DFT results

4H-silicon carbide, Co atom occupying a Si lattice site, 4H host, h site of the Si sublattice, -2 charge state, spin-3/2, near-C3v symmetry by r2SCAN on HSE06 geometries => net spin on all the C atoms 0.49 electrons, net spin on all the Co atoms 2.30 electrons, net spin on all the Si atoms 0.21 electrons
quartz (silicon dioxide) [P3_221, no. 154], F interstitial paired with a C atom occupying an O lattice site, 0 charge state, S = 1/2, symmetry close to C1 by PBEsol on HSE06 geometries => net spin on all the C atoms 0.72 electrons, net spin on all the F atoms 0.12 electrons, net spin on all the O atoms 0.11 electrons, net spin on all the Si atoms 0.05 electrons
silicon, substitutional Sb impurity paired with a substitutional C impurity, charge state 0, total spin 1/2, approximate point group C3v by hybrid DFT (HSE06) => net spin on all the C atoms 0.31 electrons, net spin on all the Sb atoms 0.14 electrons, net spin on all the Si atoms 0.55 electrons
β-silicon nitride, O interstitial paired with a C atom occupying a N lattice site, S = 1/2 center of charge 0 and roughly Cs symmetry, on the N site coordinated by 3 Si at 1.74 Å on average by PBEsol on HSE06 geometries => net spin on all the C atoms 0.15 electrons, net spin on all the N atoms 0.18 electrons, net spin on all the O atoms 0.55 electrons, net spin on all the Si atoms 0.12 electrons
C [Fd-3m], interstitial N, charge 0, spin 1/2, about C2v symmetry by PBEsol on HSE06 geometries => net spin on all the C atoms 0.99 electrons, net spin on all the N atoms 0.01 electrons
baddeleyite-type hafnium dioxide, F atom occupying an O lattice site paired with a C atom occupying an O lattice site, net charge +2, electron spin 1/2, host O sites with 3 bonds to Hf averaging 2.08 Å and 3 averaging 2.08 Å, symmetry close to C1 by r2SCAN on HSE06 geometries => net spin on all the C atoms 0.72 electrons, net spin on all the F atoms 0.01 electrons, net spin on all the Hf atoms 0.06 electrons, net spin on all the O atoms 0.20 electrons